[r2SCAN] orthorhombic Sc3Ge4 (Cmcm, No. 63), neutral Ge self-interstitial, 42 atoms per supercell (remark: doubtful: a label or description may not fit the structure that was computed): largest shift of a host atom = 1.987 Å
[r2SCAN] tetragonal CrTiN (P4/nmm, No. 129), neutral Ti on the Cr site, 24 atoms per supercell: largest shift of a host atom = 0.070 Å
[r2SCAN] monoclinic GaBaP2O8 (C2/m, No. 12), neutral Ga self-interstitial, 36 atoms per supercell: largest shift of a host atom = 0.608 Å
[r2SCAN] Sc4InBiO (P21/m), neutral Sc vacancy (site 2 of 3), 28-atom cell: largest shift of a host atom = 0.276 Å
[PBEsol] tetragonal Ni2VSi3 (P-4m2, No. 115), neutral interstitial C, 24 atoms per supercell: largest shift of a host atom = 0.241 Å
[r2SCAN] tetragonal PdZr2Si2 (P4/mbm, No. 127), neutral Si self-interstitial, 40 atoms per supercell: largest shift of a host atom = 0.297 Å
[HSE06] monoclinic Cd2MgS2Se (Cm, No. 8), neutral Mg self-interstitial, 36 atoms per supercell: largest shift of a host atom = 1.654 Å
[r2SCAN] CaCl2-type platinum(IV) oxide, neutral interstitial H, 24 atoms per supercell: largest shift of a host atom = 0.098 Å
[r2SCAN] monoclinic TaCu2KSe4 (Pm, No. 6), neutral interstitial Ar, 32 atoms per supercell: largest shift of a host atom = 1.504 Å
[r2SCAN] trigonal PtLaMg (P31m, No. 157), neutral interstitial C, 27 atoms per supercell: largest shift of a host atom = 0.189 Å
[r2SCAN] cubic CrNaK2F6 (Fm-3m, No. 225), neutral F self-interstitial, 30 atoms per supercell: largest shift of a host atom = 1.068 Å
[r2SCAN] orthorhombic NbLaSr2N4 (Pmn21, No. 31), neutral Sr self-interstitial, 32 atoms per supercell: largest shift of a host atom = 0.520 Å
[r2SCAN] orthorhombic AlAu3Ba4 (Pmm2, No. 25), neutral Al on the Au site (site 2 of 3), 32 atoms per supercell: largest shift of a host atom = 0.241 Å
[r2SCAN] hexagonal Ga2NiSc6 (P-62m, No. 189), neutral Sc vacancy (14-fold site), 27 atoms per supercell: largest shift of a host atom = 0.357 Å
[r2SCAN] Rb2NaInF6 (Fm-3m), neutral Li interstitial, 30-atom cell: largest shift of a host atom = 0.900 Å
[r2SCAN] monoclinic PtHfSi (P21/m, No. 11), neutral Pt self-interstitial, 36 atoms per supercell: largest shift of a host atom = 1.156 Å